First-principles data

When an In atom (bonded to 5 O at 2.08 to 2.16 Å) in amorphous 2:3:1 indium-gallium-zinc oxide (defect-free, quenched sample 7) is calculated with LAK on r2SCAN geometries (remark: such values missed their lab check, which had only other elements; a learned potential made the glass), the indium-115 quadrupolar coupling C_Q is 290 MHz.
We ran r2SCAN+rVV10//rev-vdW-DF2 on the reaction Ni(Me-amd)2* → Ni(CH3NC(CH3)NCH2)(Me-amd)* + H* on Al/Ni-terminated NiAl(110) precovered with 5.5 C2H5 per nm² (1.64 nm² cell, Me-amd: N,N'-dimethylacetamidinate) (remark: the same calculation in rev-vdW-DF2 missed its lab check on clean surfaces' barriers; the barrier may be far too high, as the path may not begin at the reactant's lowest pose; counts from the reactant's rearranged layer; the top may be too high, as its layer is in a higher form than the reactant's; the search may have missed a lower arrangement of the layer; getting through the layer probably has a higher barrier; it binds differently on the clean surface) and found that its change in transition-state energy from the clean surface, with both energies relative to the gas is 3.20 eV.
We ran HSE06-D3(BJ)//r2SCAN+rVV10 on the etch step (*Si)2SiI2 + HI(g) → (*Si)SiI3 + *SiH (HI breaking the Si-Si back bond; once the site has reacted with 1 HI) on H-terminated Si(111) (one H per surface Si atom) (1.15 nm² cell) (remark: r2SCAN+rVV10 missed its lab check on barriers; a higher saddle may lie on the way; other bonds change too) and found that its forward barrier from the adsorbed state is 1.86 eV, its relative TS energy (separated reactants = 0) is 1.50 eV, its reverse energy barrier ΔE‡ relative to an intermediate is 1.31 eV and its effective barrier (largest energy rise from an earlier to a later state along the pathway) is 1.86 eV.
We ran binary-encounter-Bethe (BEB) theory on G0W0 levels//ωB97X-D3(BJ) on gaseous Nb(OEt)2 (name: diethoxoniobium) (remark: not checked against measurements) and found that its total ionisation cross section σ_ion for 50 eV electrons is 20.9 Å², its total ionisation cross section σ_ion for 70 eV electrons is 22.0 Å², its total ionisation cross section σ_ion for 100 eV electrons is 21.4 Å², its total ionisation cross section σ_ion for 200 eV electrons is 17.1 Å², its total ionisation cross section σ_ion for 500 eV electrons is 10.1 Å² and its total ionisation cross section σ_ion for 1000 eV electrons is 6.12 Å².
When a C atom (in C3H9Si; bonded to 3 H and Si) of the adsorbed product of the step SiMe3(NMe2) → SiMe3* + NMe2* on clean Ru(0001) (coverage 0.99 per nm²) is calculated with r2SCAN ΔSCF on r2SCAN+rVV10 geometries (remark: its lab check passed, but had no case like this; the product may have lower forms), the C 1s binding energy (referenced to the Fermi level, calibrated to one measured line) is 283.69 eV.
When the band of the torsion of NH2 bonded to Hf (mixed with the wag of NH2 bonded to Hf; one mode per cell) at the reacting site before the step N-HfCl(NH2)2* + NH3 → N-Hf(NH2)3* + HCl (earlier: HfCl4 binds at N-H and loses Cl as HCl, then NH3 replaces the grafted group's Cl with NH2, releasing HCl (twice)) on β-Si₃N₄(0001) functionalized with NH₂ at 6.0/nm² and NH at 6.0/nm² (1.5 nm² cell) is calculated with rev-vdW-DF2 (remark: not checked against measurements; less sure, as it couples to atoms that were held), the IIR per cell (E ⊥ surface) is 9.2 km/mol.
When the band of the antisymmetric Hf-O stretch of OH bonded to Hf (one mode per cell) at the reacting site before the step Hf-O-H* + Ti(OMe)4 → Hf-O-Ti(OMe)3* + MeOH (earlier: HfCl4 binds at O-H and loses Cl as HCl, then H2O replaces the grafted group's Cl with OH, releasing HCl (three times)) on SiO₂(101) (α-cristobalite, 4.9 single silanols/nm²) (1.6 nm² cell) is calculated with rev-vdW-DF2 (remark: not checked against measurements; less sure, as it couples to atoms that were held), the IIR per cell (E ⊥ surface) is 0.4 km/mol.
When V_O–S complex near the a-HfO₂/a-In₂O₃ interface (2.0 Å into the amorphous HfO2 from interface 1) is calculated with TASK (remark: one site in one model; includes a wider rearrangement of the stack; the same calculation in HSE06 missed its lab check), the defect level (+6/+2) above EV of a-In₂O₃ is 1.17 eV.
When an In atom (neighbours O at 2.12, 2.17, 2.20, 2.23 and 2.48 Å; H at 1.83 Å; nearest metal In at 3.23 Å; 1.83 Å from the defect) at interstitial H (charge -1; as H on metal; nearest metals In at 1.8 Å, In at 2.0 Å, In at 3.0 Å, In at 3.4 Å and Ga at 3.5 Å) in amorphous In-Ga-O with In:Ga = 2:1 is calculated with LAK ΔSCF on r2SCAN geometries (remark: not checked against measurements; a learned potential made the glass; usually not the lowest form at this charge; includes a lasting rearrangement of the glass; without the cell's charged background, about 0.2 eV higher per unit of positive charge), the XPS chemical shift ΔEb of the In 3d level relative to its mean in the defect-free film is 0.14 eV.
When a ferroelectric o-phase (Pca21) Hf₀.₅Zr₀.₅O₂ (001) layer between two grounded V-terminated VN (111) contacts (8 cation planes thick, ordered alloy, rock-salt VN strained to fit the film, abrupt single-domain model, polarization counted from cubic fluorite, polarized from bottom to top, with one O moved from the film's outermost layer into the electrode at the top interface, one per 79 Å², neutral cell, planes counted from the interface that the polarization points away from) is calculated with r2SCAN+rVV10 (remark: not checked against measurements; an electrode reconstructed; the vacancy moved or changed its form; the defect may be spread over several sites), the defect-induced band shift in cation layer 1 with respect to the Fermi level is 0.00 eV, the defect-induced band shift in cation layer 2 with respect to the Fermi level is 0.00 eV, the defect-induced band shift in cation layer 3 with respect to the Fermi level is 0.00 eV, the defect-induced band shift in cation layer 4 with respect to the Fermi level is 0.01 eV, the defect-induced band shift in cation layer 5 with respect to the Fermi level is 0.01 eV and the defect-induced band shift in cation layer 6 with respect to the Fermi level is 0.01 eV.
When an O atom (bonded to 2 Ga and 1 Zn; 3.44 Å from the defect) at interstitial H (charge -1; as H on metal; nearest metals Zn at 1.7 Å, Zn at 1.7 Å, Ga at 2.9 Å, Zn at 3.1 Å and Ga at 3.4 Å) in amorphous 1:3:6 indium-gallium-zinc oxide is calculated with HSE06 on r2SCAN geometries (remark: such values missed their lab check; a learned potential made the glass; usually not the lowest form at this charge), the ¹⁷O C_Q is 5.64 MHz.
When CO adsorbed on bare Ge(111), with adatoms and rest atoms (2×2) (coverage 0.60 per nm², intact) is calculated with rev-vdW-DF2//r2SCAN+rVV10 (remark: the same calculation in r2SCAN+rVV10 missed its lab check; at best metastable, as a reacted form is lower in r2SCAN+rVV10), the adsorption energy, defined as E(adsorbate/surface) − E(surface) − E(free adsorbate) is -0.17 eV.
We ran DFT (r2SCAN) on a vacant Si site near the interface between a SiO₂ overlayer and Si₀.₇₅Ge₀.₂₅(001) constrained to the in-plane lattice of Si (0.9 Å into the Si0.75Ge0.25 from interface 1) (remark: one site in one model; shallow levels aren't counted; the defect moves or rebonds away from this site; includes a wider rearrangement of the stack) and found that its stable charge state q at EF = EV (Si₀.₇₅Ge₀.₂₅) is 0.00 e and its stable defect charge state at EF = EC of Si₀.₇₅Ge₀.₂₅ is -1 e.
We ran DFT (r2SCAN) on a near-interface H interstitial at HfO₂ on GaN(0001) (1.2 Å into the GaN from interface 1, the Ga face, (0001), of GaN against HfO2, bonded to 1 N at charge +1, bonded to 1 Ga + 1 Hf at charge -1) (remark: one site in one model; includes a wider rearrangement of the stack; the H stays a proton, with its electrons on the stack's own atoms; its depth differs with its charge; the same calculation in HSE06 missed its lab check) and found that its effective correlation energy U (negative for negative-U behavior), charge state 0 is -1.75 eV.
We ran rev-vdW-DF2//r2SCAN+rVV10 on the ligand transfer Cl* + Hdmae → dmae* + HCl (dmae = 2-dimethylaminoethoxide), which hands dmae to a top Mg atom (originally bonded to 5 Cl) on MgCl2(10-14) (1.56 nm² cell) (remark: not checked against measurements) and found that its adsorption energy before reaction (negative if bound) is -1.32 eV, its reaction energy before product desorption, relative to the separated reactants is -0.66 eV and its net reaction energy including product desorption, relative to the separated reactants, for the lowest-energy surface form found is -0.67 eV.
We ran rev-vdW-DF2 on the reaction SiH2I2* → SiHI2* + H* on Si-terminated tetragonal WSi2(112) precovered with 9.6 CO per nm² (1.24 nm² cell) (remark: this method missed its lab check on clean surfaces' barriers; the surface itself rearranges; the layer rearranges into a lower form than its reference; an adsorbed state may be short-lived; the layer has a lower arrangement that the search missed; counts from the reactant's rearranged layer; the search may have missed a lower arrangement of the layer; may include a further rebuilding of the surface; the layer is metastable; only an estimate, as no saddle converged; the top lies below the separated reactants or products) and found that its ETS − EIS, with the adsorbed reactant as initial state is 1.45 eV.
We ran DFT (r2SCAN) on a pair made of O on the P site and interstitial H in gallium monophosphide (charge +2, Cs symmetry, local vibrational mode: the 2nd highest of 4, a bend or wag of H across its bond to O) and found that its mode kinetic energy fraction on the defect H is 0.96, its mode kinetic energy fraction on the defect O is 0.04 and its angle between ⟨110⟩ and the displacement of the defect H atom is 0 deg.
When a pair made of Be on the Al site and Sc on the Al site in aluminium nitride (charge +1, spin 1, about C1 symmetry, nucleus: Sc with 4 N at 2.02 to 2.14 Å, part of the defect, 3.77 Å from the atom with the most spin) is calculated with PBEsol on HSE06 geometries (remark: not a gapped ground state in this method), the N↑ − N↓ in the atom's Voronoi cell is 0.047 electrons.
When interstitial H in a non-crystalline Ga-Sn-Zn mixed oxide (Ga:Sn:Zn = 1:2:4 by moles of metal) (mean over sites, Fermi level at the conduction band minimum, against ½H2) is calculated with DD-PBE0 (remark: a learned potential made the glass; not checked against measurements), the formation energy at charge +1 is -0.39 eV, the formation energy at charge -1 is -0.45 eV and the E_form at charge -1 (only hydride sites included at charge -1) is 0.59 eV.
We ran PBEsol (partly with r2SCAN force constants) + T-matrix on Li on the Hf site in monoclinic hafnium(IV) oxide (charge -3) (remark: not checked against measurements; the defect's scattering is probably a little low; a charged defect's resonance can depend on the cell's size; the host's anharmonic force constants fit less well than usual; rough, as an atom is too loosely held to be harmonic) and found that its lowest resonant phonon-scattering frequency, sharp or broad, from the scattering phase shifts is 4.4 THz.
We ran LAK on r2SCAN geometries on AlP (F-43m) with S on 3.12% of the P sites (7.6×10²⁰ cm⁻³) (periodic array of neutral dopants, at the undoped r2SCAN lattice, no spin-orbit coupling) (remark: not checked against measurements) and found that its band velocity at the Fermi surface normalized to the undoped band's (corrected for the dopant array's band folding) is 1, its unfolded-band spectral weight at kF is 93 %, its proportion of the band's wavefunction weight on S sites at E = EF is 3.0 % and its contribution of the replaced host atom to the band at the Fermi surface before doping is 1.4 %.
We ran r2SCAN+rVV10//rev-vdW-DF2 on the reaction Mo((CH3)3CN)2(N(CH3)2)2* → Mo(CH3C(CH2)(CH3)N)((CH3)3CN)(N(CH3)2)2* + H* on Mo/Si-terminated tetragonal MoSi2(110) (remark: the same calculation in rev-vdW-DF2 missed its lab check) and found that its ETS − EIS, with the adsorbed reactant as initial state is 0.95 eV and its ETS relative to the gas-phase reactant is -2.36 eV.
When the reaction Zn-O + NH3 → Zn-NH2 + H-O of one molecule with one Zn-O bond in a-InGaZnO₄ (at one 1.97 Å bond picked as typical, with the attacked Zn bonded to 5 O, and the leaving O to 1 Ga, 1 Zn and 1 In at angles of 99° and 126° to the bond) is calculated with r2SCAN on r2SCAN+rVV10 geometries (remark: not checked against measurements; a learned potential made the glass; other bonds change too; the search is unsure in glasses with a metal), the initial-state energy (molecule next to the bond) referenced to the free gas and the bare glass is 1.10 eV.
When the reaction SiH3Cl* → SiH2Cl* + H* on Si-terminated TaSi2(10-12) precovered with 7.9 CH3O per nm² (1.53 nm² cell) is calculated with harmonic transition-state theory on r2SCAN+rVV10//rev-vdW-DF2 (remark: the same calculation in rev-vdW-DF2 missed its lab check on clean surfaces' barriers; the surface itself rearranges; an adsorbed state may be short-lived; it may split as it lands; the layer has a lower arrangement that the search missed; the saddle has no imaginary mode on a rigid slab; the search may have missed a lower arrangement of the layer; may include a further rebuilding of the surface; the saddle is mainly another motion than the bond's breaking), the base-10 logarithm of the forward reaction rate constant in s⁻¹ at 200 °C is 8.9, the base-10 logarithm of the forward reaction rate constant in s⁻¹ at 300 °C is 9.6 and the base-10 logarithm of the forward reaction rate constant in s⁻¹ at 400 °C is 10.1.
We ran r2SCAN-D4//ωB97X-D3(BJ) on the gas-phase oxidative addition of SiH₂Cl₂ to NiCl₂ to form Ni(SiH₂Cl)Cl₃ (remark: the same calculation in ωB97M-V missed its lab check on transition metals' reaction enthalpies; a species has a lower, rearranged form; an atom bridges the metal and another atom in the product; a species is a high-lying quintet, not what would really form) and found that its ΔH_rxn at 298 K is 232.9 kJ/mol.
When (111) cleavage of iron monoaluminide (space group Pm-3m) (with a stepped cut in a cell of 4.02 × 6.96 Å) is calculated with PBEsol on rescaled r2SCAN geometries (remark: not checked against measurements), the relaxed work of separation W_sep for the lowest-energy structure found with r2SCAN (both surfaces combined) is 5.67 J/m².
We ran PBEsol on rescaled r2SCAN geometries on a freestanding 3.03 nm thick membrane with (10-10) surface orientation, made of tungsten monocarbide (space group P-6m2) (24 atomic layers, unlike faces with the top one C-terminated, 300 K, current along [0001]) (remark: not checked against measurements; functionals differ widely on its moments) and found that its Sharvin conductance per width GSh/W at a Fermi-level offset of -0.2 eV is 16.6 G₀/nm, its Sharvin conductance per width GSh/W at a Fermi-level offset of -0.1 eV is 16.3 G₀/nm, its Sharvin conductance per width GSh/W at a Fermi-level offset of +0.1 eV is 16.0 G₀/nm and its Sharvin conductance per width GSh/W at a Fermi-level offset of +0.2 eV is 14.6 G₀/nm.
We ran DFT (r2SCAN) on a pair made of Si on the In site and an O interstitial in cubic diindium trioxide (charge +1, C1 symmetry, local vibrational mode: the 5th highest of 5 found about its light atoms) (remark: its lab check passed, but had no case like this; may lie within the host's longitudinal optical band) and found that its harmonic vibrational frequency shift on substituting ³⁰Si for the defect's ²⁸Si is -0.8 cm^-1 and its Δω_harm (¹⁶O → ¹⁸O at the defect O) is -3.1 cm^-1.
When the reaction O-H* + B(OiPr)3 → O-B(OiPr)2* + iPrOH (first ligand exchange) on α-Al₂O₃(0001) hydroxylated to 15.3 bridging OH/nm² (1.37 nm² cell) is calculated with rev-vdW-DF2//r2SCAN+rVV10 (remark: not checked against measurements), the reactant adsorption energy (negative if bound) is -0.85 eV, the final-state energy with the by-product desorbed, referenced to the isolated reactants is -0.09 eV, the energy of the separated products relative to the separated reactants for the best site identified is -0.25 eV, the ΔE (separated reactants → adsorbed products, before desorption) is -0.78 eV and the desorption energy of the gas-phase product is 0.69 eV.
When Ce-substituted Pca2₁ HfO₂, 12.5% of cation sites ((111) film at 0% biaxial strain, one quasi-random Hf28Ce4O64 cell, uniform polarization reversal with the polar and spacer layers swapping roles) is calculated with DFT-PBEsol (remark: not checked against measurements; another path to the same state is lower), the energy barrier to polarisation reversal, ΔEb is 69.9 meV per formula unit.
When a Ga atom (bonded to 4 O; 3.88 Å from the defect) at an O vacancy holding one H (charge +1; as H on metal; the missing O was bonded to 2 Ga and 1 Zn; nearest metals Ga at 1.8 Å, Ga at 2.2 Å, Zn at 2.4 Å, Ga at 2.9 Å and Ga at 3.1 Å) in amorphous Ga-Zn-O with Ga:Zn = 5:1 is calculated with HSE06 on r2SCAN geometries (remark: such values missed their lab check; a learned potential made the glass; the sign means little, as η is near 1), the ⁷¹Ga quadrupole coupling constant (C_Q) is -11.0 MHz.
When Pt at an Ta site in a-Ir₄₅Ta₅₅ (mean over sites) is calculated with RPBE on r2SCAN geometries (remark: the same calculation in r2SCAN missed its lab check; a learned potential made the glass; only 2 sites gave a value; sites were chosen for an easy hop of the host's atom), the vacancy-mechanism activation energy referenced to Ta self-diffusion, ΔEm − Eb with Eb positive for attraction is 0.27 eV.